DFT results

NbV5Sn2 [P-4m2] by r²SCAN -> volume per atom 16 Å³/atom
CsRb3Te2 [P-4m2] by HSE -> ΔH_f -1.1 eV atom⁻¹
SrBi2O6 [P-31m], at 12 GPa by GGA-PBEsol -> calculated band gap E_g 1.5 eV [measured: SrBi2O6 (P-31m) at ambient pressure: optical gap = 2.0 eV (diffuse reflectance)]
V2Tl [I4/mmm] by MACE-MPA-0 (machine-learned potential) -> volume per atom 16 Å³/atom
WO3 [P-42_1m], +1.5% (001) biaxial strain, out-of-plane dimension fixed by SCAN+rVV10 -> elastic strain energy 5.950 meV per atom, average in-plane stress (tensile positive) 5.219 GPa
RbMgBiBr6 [P312] by LDA (remark: doubtful: it relaxed to a cell whose proportions differ from the given one's by over 8%) -> m_h* (harmonic average over directions) 2.520 m_0, G_H 5.42 GPa, polycrystalline Young's modulus (Hill) 14.58 GPa, stiffness matrix element C11 34.49 GPa, stiffness matrix element C12 21.52 GPa
K5AuBr4 [C2/m], keeping the K5AuCl4 lattice by HSE -> calculated smallest valence-to-conduction band gap at the same k-point 4.005 eV
KTlTeSe4 [Cm], under biaxial strain of +1.6% in the (001) plane by GGA-PBEsol (remark: doubtful) -> static dielectric constant 31
SnWO5 [Amm2], keeping the IrWO5 lattice by GGA-PBEsol (remark: without LO-TO splitting) -> highest phonon wavenumber at q = 0 (without LO–TO splitting) 1041 cm-1
AuCoS2 [R-3m] by HSE -> calculated band gap E_g 1.3 eV
Sc3Co6Cd2In [C2/m] by r²SCAN -> density 7.491 g/cm³, average nearest-neighbour interatomic distance 2.694 Å, length of lattice vector a 8.902 Å, cell parameter along the b axis 6.180 Å, c 6.975 Å, conventional-cell β 106.9 °
RbMgAuSe2 [P2/c] by SevenNet-l3i5 (machine-learned potential) -> G_H 6.21 GPa, polycrystalline Young's modulus (Hill) 16.58 GPa, Poisson's ratio (Hill) 0.336, longitudinal sound velocity v_l (polycrystalline) 2.210 km/s, transverse sound velocity v_t of the polycrystalline aggregate 1.099 km/s, Debye temperature from elastic constants 118.1 K